Simulation summary

formula  symmetry  system  theory  remark  result
TaWCo4Al2  P4/mmm  -  HSE  -  density of states within about 0.2 eV of the Fermi level 0.168 states/eV per atom; spin polarisation near the Fermi level 92.49 %; largest spin moment on one atom 1.432 μB
Hf4Pt4TlInSb2  I-4  -  GGA-PBEsol  -  onset of strong absorption (10 per μm) 1.661 eV; reflectance at 589 nm 52.26 %; refractive index at 589 nm 5.657; extinction coefficient at 589 nm 1.754; refractive index at 193 nm 1.845; extinction coefficient at 193 nm 2.692
NbMoCo6  P4/mmm  -  GGA-PBEsol  -  lowest optical phonon at the zone centre (negative if imaginary) 148.2 cm⁻¹
HfZr2Pd4As4  Pm  under uniaxial strain of +1.5% in the [001] direction  r²SCAN  -  longest distance from Hf to its first shell of neighbours 3.224 Å; mean transverse strain -0.501 %
TaCo2  Fd-3m  under biaxial strain of -1.5% in the (001) plane  r²SCAN  doubtful  energy relative to the unstrained cell 6.070 meV/atom; mean in-plane stress, positive in tension -5.052 GPa
RhCu2  Cmcm  -  r²SCAN  -  formation energy 0.1 eV per atom
Co5AlCu  I4mm  -  PET-OMat-S (machine-learned potential)  without LO-TO splitting  highest zone-center phonon frequency 318 cm⁻¹
La2CoAlO6  R-3  -  MACE-MPA-0 (machine-learned potential)  -  shear modulus (Hill average) 31.34 GPa; Young's modulus (Hill average) 87.43 GPa; elastic constant C11 218.6 GPa; elastic constant C12 111.9 GPa; elastic constant C13 81.45 GPa; elastic constant C33 260.8 GPa
Co2FePtNi2  P4mm  -  MACE-MPA-0 (machine-learned potential)  -  lowest optical phonon at the zone centre (negative if imaginary) 79.98 cm⁻¹
Zr4Mo2C3  P3m1  -  r²SCAN  -  formation energy -0.5 eV per atom
Fe3IrN  Pm-3m  -  LDA (VWN)  -  net magnetic moment 1.3 μB per atom
Ti5Ga2N3  R-3m  at p = 2 GPa  r²SCAN  -  change in volume -1.064 %